{"formula": "RbNdSe2", "sg": "#166", "xc": "r2SCAN+rVV10", "C11 [GPa]": 75.4, "C12 [GPa]": 20.8, "C13 [GPa]": 23.6, "C33 [GPa]": 62.7, "C44 [GPa]": 25.5, "C14 [GPa]": 10.3}
{"formula": "Cu2FeAl", "sg": "#123", "xc": "r²SCAN", "bare intraband plasma frequency ħω_p [eV]": 4.05, "lowest bare plasma energy over all polarisations [eV]": 2.19, "first (lowest) plasmon energy [eV]": 18.10, "quasi-static Q_LSPR (−ε_1/ε_2) at 633 nm": 0.46, "solar absorptance of an opaque sample [%]": 37, "luminous transmittance T_lum for a 10 nm thin film [%]": 18}
{"formula": "Zr3PdPt2In3", "sg": "#189", "xc": "r²SCAN", "CIE 1976 lightness": 80, "a* (CIELAB colour)": -3, "CIE 1976 b* coordinate": 7, "metric chroma C*_ab": 7}
{"formula": "Ra4LuMn3O12", "sg": "#166", "xc": "r2SCAN+U", "Fermi-level DOS including spin-orbit effects [per eV per atom]": 0.46}